Computed values

Q: What does DFT (LDA) give for a neutral Si-on-V antisite in A15 V3Si in Pm-3n (32-atom cell, V-rich) (remark: doubtful: it includes the strain energy of another functional's geometry)?
A: The E_f is 1.82 eV.

Q: What does MACE-MPA-0 (machine-learned potential) give for the Va_N[0] defect (next to 3 Si) in Zr3Si3N8 in R3, no. 146 (28-atom cell, μi = μi(pure element))?
A: The E_f is 3.28 eV.

Q: What does PET-OMAD-S+D3(BJ) (machine-learned potential) give for the Va_Te[0] defect (site 1 of 6) in BiSb3Te6 in Cm, no. 8 (30-atom cell, μi = μi(pure element))?
A: The E_f is 1.47 eV.

Q: What does PET-MAD-S 1.6 (machine-learned potential) give for the N_i[0] defect in PtLi in Pm-3m, no. 221 (Pt-rich environment, 32 atoms per supercell)?
A: The E_f is 2.16 eV.

Q: What does SevenNet-l3i5 (machine-learned potential) give for the Va_Si[0] defect (site 2 of 3) in Ge7Si3 in R3m, no. 160 (Si-rich environment, 30 atoms per supercell)?
A: The E_f is 2.07 eV.

Task: estimate the DFT-r2SCAN result for a neutral Fe-on-Sb antisite in half-Heusler TaFeSb in F-43m (24-atom cell, from the pure elements).
Answer: E_f 3.09 eV

Q: What does DFT-r2SCAN give for the Va_Cl[0] defect in InCl in Cmcm, no. 63 (In-rich environment, 24 atoms per supercell)?
A: The E_f is 1.31 eV.

Q: What does DFT-PBE give for the Va_Ti[0] defect in TaTiCN in R3m, no. 160 (28-atom cell, μi = μi(pure element))?
A: The E_f is 3.78 eV.

Task: estimate the SevenNet-l3i5 (machine-learned potential) result for the Al_Ga[0] defect (next to 3 As and 1 Sb) in Al3Ga2As3Sb2 in P1, no. 1 (30-atom cell, μi = μi(pure element)).
Answer: E_f -0.23 eV

Task: estimate the PET-OMat-S (machine-learned potential) result for a neutral Si vacancy (next to 3 Mo, 5 Si and 2 W) in WMoSi4 in Cmmm (36-atom cell, from the pure elements).
Answer: E_f 2.15 eV

Q: What does MACE-MPA-0+D3(BJ) (machine-learned potential) give for the Al_i[0] defect in cubic AlAs (Al-rich environment, 32 atoms per supercell)?
A: The E_f is 1.82 eV.

Q: What does DFT-r2SCAN give for the Va_F[0] defect (site 3 of 3) in FeMg3F8 in Cmmm, no. 65 (24-atom cell, μi = μi(pure element)) (remark: doubtful: it includes the strain energy of another functional's geometry)?
A: The E_f is 6.49 eV.

Task: estimate the DFT-PBE result for the Va_Si[0] defect (next to 3 Mo, 5 Si and 2 W) in MoW2Si6 in C222, no. 21 (36-atom cell, μi = μi(pure element)).
Answer: E_f 0.99 eV

Task: estimate the DFT-PBEsol result for the Va_C[0] defect in AlInCTe in R3m, no. 160 (28-atom cell, μi = μi(pure element)).
Answer: E_f -0.19 eV

Q: What does PBE+D3(BJ) give for the Va_Se[0] defect (site 1 of 2) in Hf3S4Se2 in P3m1, no. 156 (36-atom cell, μi = μi(pure element))?
A: The E_f is 3.71 eV.

Q: What does DFT-r2SCAN give for the Va_P[0] defect (site 3 of 3) in AlGaPAs in Pmm2, no. 25 (24-atom cell, μi = μi(pure element)) (remark: doubtful: the cells may differ in a second way, such as a distortion that only some of them made, so their differences needn't come from the stated change)?
A: The E_f is 4.00 eV.